First-principles data

We ran PET-OMAD-S (machine-learned potential) on WMo₂Si₆ (#21) and found that its bulk modulus is 206 GPa. When a sheet of AlIn3Se4 (P1) (2 layers) is calculated with rVV10 (remark: doubtful), the ionization energy is 5.5 eV. When ordered Ba₀.₅Sr₀.₅HfO₃ (#123) is calculated with DFT (PBE), the highest zone-centre vibration of the computed cell is 781.0 cm⁻¹. We ran r2SCAN meta-GGA on a (001)-oriented B11 ZrAg surface (19.6 Å film) (remark: doubtful: it includes the strain energy of another functional's geometry) and found that its surface energy is 2.5 J/m². When WTiO₄ (#8) is calculated with DFT (PBEsol), the density of states within about 0.4 eV of the Fermi level is 0.226 states/eV per atom. When NiMn (#166) is calculated with DFT (PBEsol) (remark: doubtful), the lattice constant a is 2.423 Å, the lattice constant c is 12.15 Å, the density is 9.166 g/cm³, the mean distance to the nearest neighbour is 2.423 Å and the shortest distance between two atoms is 2.423 Å. When carbon substituting for nitrogen (site 1 of 3) in ordered Hf₀.₄Zr₀.₆N (#12) (6.67% C) is calculated with DFT (PBE), the lattice constant a is 10.77 Å, the lattice constant b is 3.235 Å, the lattice constant c is 7.941 Å, the mean distance from the doped site to its 6 nearest neighbours is 2.270 Å and the change in volume per atom is 0.550 %. We ran DFT (PBEsol) on the (100) surface of ZrO2 (Pca21) (10.5 Å film) and found that its distance between the film's outermost nuclei is 9.796 Å. We ran revPBE on the (100) surface of Ni2GeSi (P21) (4.7 Å film) (remark: doubtful: it includes the strain energy of another functional's geometry) and found that its surface energy is 0.7 J/m². Experiment gives Co (Fm-3m) a mean surface energy of 1.95 J/m² (solid-vapour, near melting point). When a (111)-oriented face-centered cubic cobalt surface (6.1 Å film) is calculated with RPBE, the surface energy is 1.9 J/m². We ran AM05 on a (101)-oriented TaP₄ surface (#123) (8.1 Å film) and found that its surface energy is 1.0 J/m². When a sheet of WS2 is calculated with HSE06 hybrid DFT, the electron affinity is 3.5 eV. When ordered SnS₁.₂₅Te₀.₅Se₀.₂₅ (#8) is calculated with PET-OMat-S (machine-learned potential), the shear modulus (Hill average) is 18.71 GPa, the Young's modulus (Hill average) is 47.47 GPa, the highest zone-centre vibration of the computed cell is 292.8 cm⁻¹, the energy of mixing from Sn4S5Se3 and Sn4S5Te3 in the R3m structure is 4.503 meV/atom, the Poisson's ratio (Hill average) is 0.269 and the longitudinal speed of sound in a polycrystal is 3.476 km/s. We ran LAK on Ca substituting for La in LaBC (I4mm) (1 in 8) (remark: doubtful: it includes the strain energy of another functional's geometry) and found that its substitution energy is 1.9 eV. We ran DFT (PBE) on Ni₂GaAs (#26) and found that its calculated band gap is 0.0 eV. Experiment gives GaAs (F-43m) a longitudinal speed of sound of 5.24 km/s, a transverse speed of sound of 3.35 km/s (single crystal, 300 K, piezoelectrically active shear mode) and a Debye temperature of 345 K (zincblende, 0 K, from elastic constants). We ran PBE+D3(BJ) on GaAs (gallium arsenide) and found that its longitudinal speed of sound in a polycrystal is 4.906 km/s, its transverse speed of sound in a polycrystal is 2.826 km/s and its elastic Debye temperature is 327.7 K. When Zn₆Se₂STe₃ (#157) is calculated with PET-MAD-S 1.6 (machine-learned potential), the bulk modulus is 54 GPa. We ran r2SCAN meta-GGA on a neutral Nb vacancy (site 1 of 2) in Nb3Ag (P2/m) (32-atom cell) and found that its mean outward shift of the defect site's first shell of neighbours is -0.032 Å and its largest shift of a host atom is 0.127 Å. We ran DFT (PBE) on a (100)-oriented TiNbO₄ surface (#65) (13.2 Å film) and found that its density of states within about 0.2 eV of the Fermi level is 0.465 states/eV per atom. When YSc4N5 (I4/m) is calculated with DFT (PBE), the elastic constant C44 is 150.6 GPa, the Poisson's ratio (Hill average) is 0.195, the longitudinal speed of sound in a polycrystal is 9.047 km/s, the transverse speed of sound in a polycrystal is 5.569 km/s and the elastic Debye temperature is 794.6 K. When Al substituting for Ga (site 2 of 2) in ZrGa3 (I4/mmm) (3.7% Al) is calculated with r2SCAN meta-GGA, the lattice constant a is 3.886 Å, the lattice constant c is 9.098 Å, the mean distance from the doped site to its 12 nearest neighbours is 2.904 Å and the change in volume per atom is -0.098 %. We ran DFT-LDA on PbCdSeTe (R3m) (remark: without LO-TO splitting) and found that its highest zone-center phonon is 135 cm⁻¹. We ran rev-vdW-DF2 on a (11-20)-oriented ordered Al₀.₇₅In₀.₂₅As₀.₂₅Sb₀.₇₅ surface (#160) (13.0 Å film) (remark: doubtful: it includes the strain energy of another functional's geometry) and found that its surface energy is 0.9 J/m². When hafnium substituting for vanadium (5-fold site) in NaV₃O₈ (sodium trivanadate) (#11) (16.7% Hf) is calculated with DFT (PBEsol), the lattice constant a is 7.415 Å, the lattice constant b is 3.639 Å, the lattice constant c is 12.32 Å, the mean distance from the doped site to its 5 nearest neighbours is 2.020 Å and the change in volume per atom is 4.484 %.